With PBE0@PBE, we obtain for triclinic sodium lead oxide (Na4PbO4) (P-1) a theoretical energy gap of 3.55 eV.

With DFT-r2SCAN, we obtain for Ge2SiC (P-4m2) (-2% biaxial strain in the (100) plane) a V/N of 15.9 Å³/atom.

With DFT-PBEsol, we obtain for rhombohedral C1 Nb1 Si1 V1 (R3m) (constrained to the TiNbCSi lattice) an avg. NN distance rNN of 2.243 angstrom and an average of the 3 shortest interatomic distances from the V site of 2.033 angstrom.

With DFT (LDA), we obtain for PtMn (P4/mmm) (remark: not the ground state; doubtful: it relaxed to a cell whose proportions differ from the given one's by over 8%) a magnetization M of 0.98 Bohr magnetons per atom.

With LAK, we obtain for orthorhombic molybdenum iron boride (MoFe2B4) (Immm) (uniaxially strained by +1.5% along [001]) (remark: doubtful: the cells may be in different spin or electronic states, so their differences needn't come from the stated change) a magnetization M of 0.55 Bohr magnetons per atom.

With DFT-PBEsol, we obtain for rhombohedral magnesium zinc tin oxide (MgZnSn2O6) (R3) an a-axis lattice constant of 5.293 angstrom, a c-axis lattice parameter of 14.10 angstrom, a crystallographic density Dx of 6.161 g/cm3, an avg. NN distance rNN of 2.038 angstrom, a shortest bond length from Zn to its first coordination sphere of 2.033 angstrom and a longest Zn–neighbour distance in the first coordination sphere of 2.033 angstrom.

Calculations on monoclinic Lu1 O7 Sc1 Si2 (C2) (at a pressure of 4 GPa) with DFT-r2SCAN yield an a-axis lattice constant of 6.621 angstrom, a cell parameter along the b axis of 8.556 angstrom, a c-axis lattice parameter of 4.660 angstrom, a crystallographic density Dx of 4.986 g/cm3, an avg. NN distance rNN of 1.714 angstrom and a shortest bond length from Lu to its first coordination sphere of 2.171 angstrom.

With DFT-PBEsol, we obtain for orthorhombic silver zinc tin telluride (Ag2ZnSnTe4) (Aem2) a ΔEf of -0.12 eV atom⁻¹.

With DFT-PBEsol, we obtain for rhombohedral Hg1 Mn1 S1 Se1 (R3m) a crystallographic density Dx of 7.531 g/cm3, an avg. NN distance rNN of 2.572 angstrom, an a-axis lattice constant of 3.281 angstrom, a c-axis lattice parameter of 26.01 angstrom and an average of the 6 shortest interatomic distances from the Hg site of 3.281 angstrom.

Calculations on orthorhombic silver gold telluride (AgAuTe) (Cmcm) (ε = -4.5% along [001], all other strain components zero) with PET-OMat-S+D3(BJ) (machine-learned potential) (remark: doubtful: it relaxed to a cell whose proportions differ from the given one's by over 8%; without LO-TO splitting) yield a highest phonon wavenumber at q = 0 (without LO–TO splitting) of 184 cm-1.

Calculations on hexagonal hafnium zirconium nitride (HfZrN2) (P-6m2) with MS2 yield a mean density of states in a window of roughly ±0.2 eV centred on EF of 0.256 states/eV per atom.

With DFT-PBE, we obtain for inverse spinel MgGa2O4 (Imma) (uniaxially strained by +0.75% along [001]) a theoretical energy gap of 2.63 eV.

With mBJ, we obtain for orthorhombic Ge2 O6 Ti1 Zr1 (Pmm2) a conduction-band effective mass of 0.48 mₑ.

Calculations on monoclinic Co4 Ge7 Si1 (C2) with DFT (LDA) yield a mean density of states in a window of roughly ±0.4 eV centred on EF of 0.434 states/eV per atom.

With DFT-PBEsol, we obtain for Sn2Pb3Ge5 (I-4m2) a crystallographic density Dx of 6.683 g/cm3, an avg. NN distance rNN of 2.695 angstrom, an a-axis lattice constant of 4.410 angstrom, a c-axis lattice parameter of 31.24 angstrom and an average of the 4 shortest interatomic distances from the Pb site of 2.725 angstrom.

Calculations on orthorhombic lithium iron nitride (Li3FeN2) (Ibam) (uniaxially strained by +2.4% along [010]) with DFT-PBEsol yield a V/N of 8.8 Å³/atom.